DFT results

| Compound | Case | Functional | Remark | Ti-N bond length (min) [Å] | Maximum Ti–N bond length [Å] | Substrate–adsorbate bond distance d(Ti–C) [Å] |
|---|---|---|---|---|---|---|
| pristine TiN (100) facet | surface Ti atom (bonded to 5 N, and to C of the adsorbate; 0.1 Å below the adsorbate-free surface's top heavy atom) beside reacted SiMe3Cl (split into C3H9Si (on N and Ti) and Cl (on Ti)), at a coverage of 0.86/nm² | r2SCAN+rVV10 | other products may be lower | 2.02 | 2.25 | 2.75 |